According to DFT-r2SCAN, the (1 0 0) facet of As1 Ta1 Te1 (#71) (3.6 Å film) has a computed band gap of 0.00 eV.
At the DFT-PBEsol level, the (1 1 0) facet of Cr2 Ta1 W1 (#225) (6.4 Å film) shows a computed band gap of 0.00 eV.
At the DFT-HSE06 level, Al3 Ir1 Rh2 (#123) shows a computed band gap of 0.00 eV.
At the DFT-PBEsol level, the (1 0 0) facet of Ag1 Al2 Cu2 (#127) (7.1 Å film) shows a computed band gap of 0.00 eV.
At the HISS+SOC level, the (0 1 0) facet of Al1 La2 Si1 (#26) (6.1 Å film) shows a computed band gap of 0.00 eV.
At the optB88-vdW level, the (10-11) surface of Ni3Cu2 (R-3m) (6.4 Å film) shows a computed band gap of 0.00 eV.
At the DFT-PBEsol level, Co3 Ge1 Nb2 (#194) shows a computed band gap of 0.00 eV.
At the DFT-HSE06 level, Rb5AuO2Te (P4/mmm) shows a computed band gap of 2.32 eV.